{"formula": "α-cristobalite SiO2(101) with a single-silanol density of 4.9 nm⁻²", "case": "band of the Si-O stretch of OH bonded to Si (mixed with the motion of the slab's own bonds; bend of OH bonded to Si; the higher in wavenumber of 2 such; 2 modes per cell) at the reacting site before the step O-MoCl4* + N2H4 → O-MoCl3(NHNH2)* + HCl (earlier: MoCl5 binds at O-H and loses Cl as HCl), cell area 1.6 nm²", "xc": "r²SCAN+rVV10", "remark": "such values missed their lab check in r2SCAN+rVV10", "harmonic band position averaged over modes with intensities as weights [cm⁻¹]": 968}